Computed values

crystal & symmetry & system & functional & result \\
\hline
Cu2Bi2O2SSe & P4mm & -1.2% uniaxial strain along [001] & PBEsol+D3(BJ) & energy relative to the unstrained structure 0.537 meV/atom; uniaxial tensile stress (negative in compression) -0.880 GPa \\
Hf$_{2}$ZrTiO$_{8}$ & Cmm2 & -2.4% biaxial strain in the (001) plane & r2SCAN+rVV10 & energy relative to the unstrained structure 17.22 meV/atom; average in-plane stress (σ$_{xx}$ + σ$_{yy}$)/2 (tensile > 0) -9.809 GPa \\
CsRb$_{2}$KH$_{4}$ & P4/mmm & -1.5% biaxial strain in the (001) plane & DFT (r2SCAN) & energy relative to the unstrained structure 1.234 meV/atom; average in-plane stress (σ$_{xx}$ + σ$_{yy}$)/2 (tensile > 0) -0.494 GPa \\
MgB$_{2}$C$_{2}$ & Pnnm & +3.6% shear strain between [010] and [001] & r2SCAN+D3(BJ)-ATM & energy relative to the unstrained structure 2.558 meV/atom; shear stress component 2.497 GPa \\
barium orthovanadate & R-3m & -1.5% biaxial strain in the (0001) plane & PET-OMat-S (machine-learned potential) & energy relative to the unstrained structure 2.622 meV/atom; average in-plane stress (σ$_{xx}$ + σ$_{yy}$)/2 (tensile > 0) -1.704 GPa \\
ceria (CeO2) & Fm-3m & -1.5% uniaxial strain along [001] & PET-OMat-S+D3(BJ) (machine-learned potential) & energy relative to the unstrained structure 2.833 meV/atom; uniaxial tensile stress (negative in compression) -4.526 GPa \\
HgCd3O4 & Pmmm & +1.5% uniaxial strain along [010] & BEEF-vdW & energy relative to the unstrained structure 0.801 meV/atom; uniaxial tensile stress (negative in compression) 1.282 GPa \\
ZrSn$_{2}$S$_{4}$Se$_{2}$ & Cm & -0.75% biaxial strain in the (010) plane & r2SCAN+D3(BJ) & energy relative to the unstrained structure 0.634 meV/atom; average in-plane stress (σ$_{xx}$ + σ$_{yy}$)/2 (tensile > 0) -0.571 GPa \\
alumina & R3m & +1.2% biaxial strain in the (10-10) plane & PET-MAD-S 1.6+D3(BJ) (machine-learned potential) & energy relative to the unstrained structure 2.877 meV/atom; average in-plane stress (σ$_{xx}$ + σ$_{yy}$)/2 (tensile > 0) 4.246 GPa \\
Hg$_{6}$ZnS$_{2}$Se$_{5}$ & R3m & +3.38% shear strain between [0001] and [1-100] & DFT (r2SCAN) & energy relative to the unstrained structure 1.285 meV/atom; shear stress component 0.444 GPa \\
rhombohedral barium titanate & - & +0.5% uniaxial strain along [11-20] & DFT-PBEsol & energy relative to the unstrained structure 0.107 meV/atom; uniaxial tensile stress (negative in compression) 0.786 GPa \\
MgCdZn$_{2}$Se$_{2}$S$_{2}$ & C2 & -1.5% biaxial strain in the (001) plane & DFT (LDA) & energy relative to the unstrained structure 2.691 meV/atom; average in-plane stress (σ$_{xx}$ + σ$_{yy}$)/2 (tensile > 0) -1.265 GPa \\
Si7C & Amm2 & +2.25% shear strain between [100] and [001] & MACE-MPA-0 (machine-learned potential) & energy relative to the unstrained structure 1.665 meV/atom; shear stress component 1.335 GPa \\
YGaN2 & P-4m2 & +1% uniaxial strain along [100] & DFT (r2SCAN) & energy relative to the unstrained structure 0.614 meV/atom; uniaxial tensile stress (negative in compression) 1.402 GPa \\
scandium(III) sulfide & R-3c & +1.6% biaxial strain in the (11-20) plane & MACE-MPA-0 (machine-learned potential) & energy relative to the unstrained structure 4.103 meV/atom; average in-plane stress (σ$_{xx}$ + σ$_{yy}$)/2 (tensile > 0) 1.911 GPa \\
Cu3VS3Se & R3m & +1.5% uniaxial strain along [11-20], other dimensions held & DFT-PBEsol & energy relative to the unstrained structure 1.078 meV/atom; uniaxial tensile stress (negative in compression) 1.183 GPa \\